{"formula": "the aqueous cleavage of the In-O bond of In(OH)2(H2O)-OGa(OH)2(H2O) (a cluster model of an oxide of In, Ga, Zn or Sn, such as IGZO or ITO) by HF2⁻", "case": "3 further explicit waters, etchant at 1 mol/L, a path on which the metal first binds the new group", "xc": "LC-ωPBE-D3(BJ)/SMD//B3LYP-D4", "remark": "this method missed its lab check; includes the metal's uptake of water; the metal may hold too few waters; forms with a further bridge, which can be much lower, were left out", "ΔG of TS2 vs. separated reactants (In–F formation, 25 °C) [kJ/mol]": -26.8}
{"formula": "cleavage of the Si-N bond in Si(NH2)2(OH)-NH2 (Si3N4 cluster model) by aqueous HF in the presence of H3PO4", "case": "3 additional explicit water molecules, 1 M preassociated etchant, associative pathway", "xc": "LC-ωPBE-D3(BJ)/SMD//B3LYP-D4", "remark": "this method missed its lab check; in ωB97M-V/SMD it lies below a neighboring minimum, so is no barrier from that side", "Gibbs free energy of TS2 (2 H transfers) relative to the separated reactants at 25 °C [kJ/mol]": -38.6, "ΔG‡ for H transfer via TS3 measured from the separated reactants at 25 °C [kJ/mol]": -83.1, "Gibbs free energy of the fifth transition state (2 H transfers) relative to the separated reactants at 25 °C [kJ/mol]": -110.9}